With EAM (force field), we obtain for Fe5PdNi6 (space group Cmmm) (ε_[100] = -4.5%, uniaxial) an energy difference ΔE with respect to the unstrained lattice of 2.940 meV per atom and a uniaxial stress (+ tensile, − compressive) of -1.153 GPa.

Calculations on LiTaS3 (space group Pnma) with DFT (PBEsol) (remark: doubtful: the gap is so narrow that the bands may be inverted) yield an orientationally averaged effective hole mass (harmonic average) of 0.614 m_0.